{"compound": "α-cristobalite SiO2(101) surface with 4.9 single silanol groups per nm²", "system": "band of the bend of OH bonded to Si (mixed with the Si-O stretch of OH bonded to Si; motion of the slab's own bonds; the higher in wavenumber of 2 such; 4 modes per cell), 1.6 nm² cell", "method": "PBEsol", "remark": "not checked against measurements", "IR intensity per cell with the field normal to the surface [km/mol]": 46}